Computed values

We ran r2SCAN on LiZn(SO4)F (Pnma) and found that its static k value is 8.

We ran PBEsol+U on monoclinic RhLa2CaO6 (P21/c) and found that its static k value is 22.

We ran r2SCAN and r2SCAN+rVV10 on CsHgBr3 (P3121) and found that its static k value is 13.

We ran r2SCAN and r2SCAN+rVV10 on monoclinic PdPb2Cl6 (P21/c) and found that its static k value is 22.